First-principles data

InAl5PAs5 (space group Cm) | GFN1-xTB (tight binding) | lowest Γ-point phonon frequency excluding acoustic modes (imaginary reported as negative) 18.73 cm⁻¹
HgMgSe₂ (space group R3m), +2% biaxial strain in the (10-10) plane | HSE06@PBE | computed smallest direct gap 1.021 eV
GaBP2 (space group P3m1), +2% biaxial strain in the (0001) plane | GGA-PBEsol | unit-cell parameter a 3.558 Å | c-axis length 5.881 Å | crystal density 3.669 g/cm^3 | average nearest-neighbor distance 2.091 Å | shortest center-to-vertex distance in the P coordination polyhedron 1.977 Å | longest P bond length in the first coordination shell 2.340 Å
LaNaO₇Ta₂ (space group P4/mmm) | GGA-PBEsol | crystal density 6.468 g/cm^3 | average nearest-neighbor distance 2.101 Å | unit-cell parameter a 3.849 Å | c-axis length 11.02 Å | average Na-site bond length (8 nearest neighbors) 3.073 Å
Zn2SSe (space group P-4m2), +2.4% uniaxial strain along [001], other dimensions held | GW (G₀W₀@PBE) | computed smallest direct gap 2.280 eV
MnFeNi6 (space group P4/mmm), +3% uniaxial strain along [001] | LDA | magnetization M 1.14 μB per atom
Co₂GeRu₂Si (space group P6̄m2), at 4 GPa | GGA-PBE | V/N 12.3 Å³ per atom
θ-Al₂O₃, +3% uniaxial strain along [010] | PET-OMAD-S+D3(BJ) (machine-learned potential) | strain energy 8.635 meV/atom | uniaxial stress (+ tensile, − compressive) 9.650 GPa
O₃W (space group P4̄2₁m), -1.5% biaxial strain in the (001) plane | GGA-PBE | unit-cell parameter a 7.520 Å | c-axis length 4.011 Å | crystal density 6.790 g/cm^3 | average nearest-neighbor distance 1.792 Å | shortest center-to-vertex distance in the W coordination polyhedron 1.751 Å | longest W bond length in the first coordination shell 2.262 Å; vs experimental value: unstrained O3W (P21/c): density 7.16 g/cm³ (crystalline, approximate)
tetragonal CrF₃K | GGA-PBE | computed bandgap 0.00 eV
NiCu7 (space group C2/m), +1.2% biaxial strain in the (001) plane | GGA-PBEsol | longest Cu bond length in the first coordination shell 2.574 Å | out-of-plane strain normal to (001) -0.863 %
Al₃GaIn₂N₆ (space group Cm), -2.4% uniaxial strain along [100] | PET-MAD-S 1.6+D3(BJ) (machine-learned potential) | V/N 11.9 Å³ per atom
CrNaO₃Sr (space group Cmce) | r²SCAN | maximum site-projected spin moment 2.690 Bohr magnetons
B₂NP (space group R3m) | PET-OMAD-S (machine-learned potential) | heat of formation -0.38 eV/atom
Li2FBr (space group Pmmn) | PET-MAD-S 1.6 (machine-learned potential) | heat of formation -2.34 eV/atom
Li₂SrTa₂Te₇ (space group I4/mmm) | HSE06 | computed bandgap 0.00 eV